In$_{2}$Ga$_{2}$STe$_{3}$ (11$\bar{2}$0) in R3m, no. 160, 6.2 Å thick film; HSE06; computed E$_{g}$ (direct): 0.906 eV
ordered BaSe$_{0.5}$Te$_{0.5}$ in R$\bar{3}$m, no. 166; PBEsol; computed E$_{g}$ (direct): 1.830 eV
ZrSnO4 in I-4m2; HSE06; computed E$_{g}$ (direct): 5.359 eV
ordered Sr$_{0.5}$Ca$_{0.5}$Te$_{2}$ (100) in P4/nbm, no. 125, 10.3 Å thick film; sX-LDA; computed E$_{g}$ (direct): 1.508 eV
BaScAgS2Se in Cmcm; r2SCAN; computed E$_{g}$ (direct): 1.503 eV
Li$_{2}$HfCl$_{6}$ in R$\bar{3}$, no. 148, nanosheet, 3L; HSE06+D3; computed E$_{g}$ (direct): 5.712 eV
LaPbSbO$_{6}$ in P312, no. 149; HISS; computed E$_{g}$ (direct): 4.726 eV
Mg$_{2}$HfO$_{4}$ in C2/m, no. 12; HSE06; computed E$_{g}$ (direct): 5.485 eV
BaCaCdAs$_{2}$ (100) in Cmc2$_{1}$, no. 36, 4.4 Å thick film; HSE06; computed E$_{g}$ (direct): 1.220 eV
CsAgCl$_{2}$ (001) in Cmcm, no. 63, 5.5 Å thick film; PBEsol; computed E$_{g}$ (direct): 2.859 eV
La$_{2}$Se$_{3}$ (110) in P2$_{1}$/m, no. 11, 11.3 Å thick film; HSE06; computed E$_{g}$ (direct): 2.081 eV [observed: bulk La2Se3 (I-43d): band gap = 2.3 eV]
ordered In$_{0.5}$Ga$_{0.5}$P in P3m1, no. 156; vdW-DF-cx; computed E$_{g}$ (direct): 0.653 eV [observed: In0.5Ga0.5P (alloy, F-43m): band gap = 1.85 eV (direct)]
Sc2CF2 in P-3m1, sheet, 1 layer; HSE06+D3; computed E$_{g}$ (direct): 2.425 eV
Sb2SSeI2 in Pm, sheet, 3 layers; HSE06+D3(BJ); computed E$_{g}$ (direct): 1.744 eV; hole eff. mass (directional harmonic avg.): 1.100 m₀
Nowotny–Juza LiZnAs (110), 16.6 Å thick film; mTASK; computed E$_{g}$ (direct): 2.137 eV [observed: bulk LiZnAs (F-43m): band gap = 1.5 eV (direct)]
K$_{2}$S$_{2}$O$_{5}$ in P2$_{1}$/m, no. 11; LDA; computed E$_{g}$ (direct): 3.438 eV